Calculated properties

Compound; Symmetry; Case; Theory; Substitution energy [eV]
Zn3GaO4; I-42m, tetragonal; lead replacing gallium, 1-in-4 replacement; r2SCAN+rVV10; 1.42